DFT results

hydroxylated (-111) surface of monoclinic ZrO2 (2.3 terminal OH/nm², 2.3 bridging OH/nm², 2.3 H2O/nm²), surface Zr atom (bonded to 6 O, and to N of the adsorbate; 1.9 Å below the adsorbate-free surface's top heavy atom) beside the adsorbed product of the step O-H* + Hf(NEtMe)4 → O-Hf(NEtMe)3* + HNEtMe, coverage 0.75 per nm² by r2SCAN ΔSCF on r2SCAN+rVV10 geometries (remark: its lab check passed, but had no case like this; the product may have lower forms; less sure for a transition metal in a compound) => core-level Zr 3d5/2 binding-energy shift (relative to the substrate's own line) 0.00 eV, initial-state part of the Zr 3d5/2 shift (relative to the substrate's own line) 0.08 eV, final-state (screening) part of the Zr 3d5/2 shift (relative to the substrate's own line) -0.08 eV